Simulation summary

nitrided SiO2 on Si(001), N atom (bonded to 3 Si at 1.72 to 1.76 Å; 2.7 Å from the defect's centre; 0.3 Å into the amorphous SiO2 from the interface) at a regular Si-Si bond with added NH (charge 0; 0.8 Å into the Si from the interface) in a stack | HSE06 (remark: one small model of the interface) | q_IAO(N) in the ground state -1.12 e